Computed values

compound  theory  remark  point-defect segregation energy from bulk CuAl₂ (negative if exothermic) [eV]
diffusion of the pair of substitutional Cl and a vacancy on Al sites along the (211) twin boundary in θ-CuAl2  r2SCAN  not checked against measurements  -0.52